Computed values

Formula; Symmetry; Case; Theory; Remark; Result
cubic LaCu4In; No. 216; +2% biaxial strain in the (001) plane; DFT-PBEsol; -; volume per atom 16.5 Å^3/atom
tetragonal Ca2MgNSb; No. 123; -; vdW-DF; -; E_form -1.13 eV per atom
CdAu2Al; Cm; -; r2SCAN+SOC; -; calculated band-gap energy 0.00 eV
InAl5As3P3; P3m1; -3% biaxial strain in the (0001) plane; DFT-PBEsol; without LO-TO splitting; highest phonon wavenumber at q = 0 (without LO–TO splitting) 467 cm⁻¹
tetragonal Ta3Ni2; No. 139; -; LDA (VWN); -; DOS near EF (about ±0.2 eV) 0.752 states/eV per atom
cubic Sc4PSe3; No. 221; -1% biaxial strain in the (111) plane; DFT-PBEsol; -; lowest zone-centre optic mode frequency (negative when imaginary) 71.60 cm⁻¹
tetragonal TiAuAl2; No. 123; -; SevenNet-0 (machine-learned potential); -; bulk modulus B0 132 GPa
tetragonal CaLaPd; No. 107; -; rMS-RPBEl; -; "DOS near EF (about ±0.2 eV) 1.028 states/eV per atom; average Fermi velocity 3.115 10⁵ m/s"
orthorhombic CaCdHf2O6; No. 44; -; DFT-PBEsol; -; "GH 86.53 GPa; Hill Young's modulus EH 223.7 GPa; ν_VRH 0.293; longitudinal acoustic velocity (polycrystalline average) 6.089 km/s; polycrystalline transverse sound velocity 3.297 km/s"
orthorhombic SrMgZn2; No. 38; -; MACE-MPA-0 (machine-learned potential); -; bulk modulus B0 29 GPa
orthorhombic In3BP3Sb; No. 38; -; DFT-HSE06; -; CBM effective mass 0.11 m_e
tetragonal Nb2RuAg; No. 123; on the lattice of Nb2RuNi; DFT-r2SCAN; -; "avg. NN distance rNN 2.730 Å; avg. NN distance at the Ag site (12 neighbors) 2.764 Å"